[DFT-HSE06] KLuZrSe4 (No. 10): calculated minimum vertical gap between the valence and conduction bands = 1.72 eV